Formula & System & Method & Remark & Result \\
\hline
a-Si3N4 with 4.3 NH2/nm² and 4.3 NH/nm² & etch step (*N)3Si(NH2) + HF(g) + NH3(g) → (*N)2SiF(NH2) + *NH + NH3(g) (HF breaking the Si-N back bond, with NH3 as the proton's relay), at the Si that starts bonded to N at 1.72, N at 1.75, N at 1.77 and N at 1.77 Å, whose 1.77 Å bond breaks, 1.16 nm² cell & rev-vdW-DF2//r2SCAN+rVV10 & not checked against measurements; one patch of a glass that a learned potential made; one site of one small amorphous model; the surface is metastable, as it has a lower form & total binding energy of the two coadsorbed reactants relative to the free molecules and surface (negative if bound) -1.62 eV \\
(101) α-cristobalite SiO2 bearing 4.9 CH3 groups bonded to Si per nm² & etch step (*O)3Si(CH3) + HF(g) + NH3(g) → (*O)2SiF(CH3) + *OH + NH3(g) (HF breaking the Si-O back bond, with NH3 as the proton's relay), 1.63 nm² cell & rev-vdW-DF2//r2SCAN+rVV10 & not checked against measurements & total binding energy of the two coadsorbed reactants relative to the free molecules and surface (negative if bound) -0.97 eV; overall reaction energy (isolated reactants to isolated products) 0.08 eV; reaction energy from separated reactants to separated products at the most favorable site found -0.42 eV; ΔE_rxn from isolated reactants to adsorbed products (before desorption) -0.09 eV \\